First-principles data

Calculations on Hf3C2 (P-3m1) with optB88-vdW yield a density of electronic states g(E) within roughly 0.2 eV on either side of the Fermi level of 0.511 states/eV per atom.